HSE06 run on Cd3Zn2S3Se2(100) (space group #44), 8.1 Å thick finished: electron affinity = 3.80 eV
r2SCAN run on BaGe7As3P9 (space group P1) finished: mean distance from As to its 3 nearest neighbours = 2.433 Å
PBEsol run on HfPtPdCu(100) (space group #119), 5.9 Å thick finished: density of states within about 0.2 eV of the Fermi level = 0.847 states/eV per atom
r2SCAN run on WO3 (space group Pm-3m), Ag substituting for W, 1 in 8 finished: substitution energy = 13.71 eV
r2SCAN run on Zr3Pd2Al (space group P4/mmm), (110) surface, 8.5 Å film finished: density of states within about 0.2 eV of the Fermi level = 1.126 states/eV per atom
LDA run on Sr2SnSb2(100) (space group #127), 16.4 Å thick (remark: doubtful: it includes the strain energy of another functional's geometry) finished: surface energy = 0.58 J/m2
r2SCAN run on TaNb11, film with its surfaces parallel to the (001) planes, ~15 Å thick, outermost Nb replaced by Ti finished: density of states within about 0.2 eV of the Fermi level = 1.276 states/eV per atom
HSE06 run on YCuAs2 (space group #12), Cu_Y⁰, 32-atom simulation cell finished: density of states within about 0.4 eV of the Fermi level = 0.206 states/eV per atom